Calculated properties

tantalum carbide (TaC) (Fm3̄m), (110)[11̄0] shear loading, all other σij = 0 by DFT (r2SCAN) (remark: past the first instability in r2SCAN) => d(Ta–C) of the most stretched bond at shear strain γ = 10.5% 2.371 Å, d(Ta–C) of the most stretched bond at shear strain γ = 14% 2.428 Å, d(Ta–C) of the most stretched bond at shear strain γ = 17.5% 2.489 Å, d(Ta–C) of the most stretched bond at shear strain γ = 19.8% 2.529 Å, d(Ta–C) of the most stretched bond at shear strain γ = 21% 2.552 Å, d(Ta–C) of the most stretched bond at shear strain γ = 22.8% 2.585 Å